Computed values

Within ωB97X-D3(BJ), the vapor-phase oxidative addition (OA) step Pt(CH3)2 + SiH2Cl2 → Pt(SiH2Cl)(CH3)2Cl is found to have a Hirshfeld charge on the Pt in the product of 0.41 e.

Within ωB97X-D3(BJ), the vapor-phase oxidative addition (OA) step PtCl2(CO)2 + CH4 → PtH(CH3)Cl2(CO)2 is found to have a Hirshfeld charge on the Pt in the product of 0.42 e.

the gas-phase insertion Pt(MeCp)(CH3)3 + SiH2 → Pt(SiH2CH3)(MeCp)(CH3)2 was studied in ωB97X-D3(BJ), where its Hirshfeld charge on the Pt in the product equals 0.39 e and its Hirshfeld charge on the Si in the product equals 0.20 e.

the vapor-phase oxidative addition (OA) step PtCl2(CO) + Si2H6 → Pt(SiH3)2Cl2(CO) was studied in ωB97X-D3(BJ) (remark: a species has a lower, rearranged form), where its Hirshfeld charge on the Pt in the product equals 0.33 e.